Simulation summary

H-covered Si(100)-p(2×1) with all dimers doubly occupied (one H per dimer Si), surface Si atom (bonded to H and 2 Si, and to C of the adsorbate; 0.1 Å above the adsorbate-free surface's top heavy atom) beside reacted acetic acid (inserted into a surface Si-Si bond), surface coverage 0.85 nm⁻² by r2SCAN ΔSCF on r2SCAN+rVV10 geometries (remark: other products may be lower) → Si 2p3/2 XPS binding energy referred to the vacuum level of the surface before adsorption and calibrated to a single measured peak 104.32 eV, binding energy offset of the silicon 2p3/2 photoemission peak from the substrate's own peak 0.47 eV, Si 2p3/2 initial-state shift vs. the substrate line 0.01 eV, relaxation contribution to the Si 2p3/2 chemical shift with respect to the substrate peak 0.46 eV